{"compound": "AuIrS4", "space_group": "P2/m", "method": "MACE-MPA-0 (machine-learned potential)", "bulk modulus K [GPa]": 57}
{"compound": "RhBaO6Br", "space_group": "P312", "system": "cell parameters taken from BaRhO6I", "method": "DFT (r2SCAN)", "bulk modulus K [GPa]": 79}
{"compound": "Ni3Sb", "space_group": "Pm-3m", "method": "DFT (r2SCAN)", "bulk modulus K [GPa]": 186}
{"compound": "Hg2PdMg4", "space_group": "R-3m", "system": "cell parameters taken from Mg4PdZn2", "method": "MACE-MPA-0 (machine-learned potential)", "bulk modulus K [GPa]": 86}
{"compound": "Mg2AgAlTe4", "space_group": "I-42m", "method": "DFT (r2SCAN)", "bulk modulus K [GPa]": 42}
{"compound": "BaLuTe2Br", "space_group": "P4/mmm", "method": "PET-MAD-S 1.6 (machine-learned potential)", "bulk modulus K [GPa]": 40}
{"compound": "AlAuSc2", "space_group": "P4/mmm", "system": "cell parameters taken from Sc2AuIn", "method": "DFT (r2SCAN)", "bulk modulus K [GPa]": 68}
{"compound": "MnUBa2O6", "space_group": "Fm-3m", "method": "DFT (r2SCAN)", "remark": "doubtful", "bulk modulus K [GPa]": 115}
{"compound": "Zn5Hg2S7", "space_group": "I-4m2", "method": "SevenNet-0 (machine-learned potential)", "bulk modulus K [GPa]": 63}
{"compound": "Fe5BGe2", "space_group": "I4/mcm", "system": "cell parameters taken from Fe5BSi2", "method": "PET-OMat-S (machine-learned potential)", "bulk modulus K [GPa]": 236}
{"compound": "Al2InP3", "space_group": "Imm2", "method": "DFT (r2SCAN)", "bulk modulus K [GPa]": 83}
{"compound": "CoGe2", "space_group": "I4/mcm", "method": "DFT (PBEsol)", "bulk modulus K [GPa]": 155}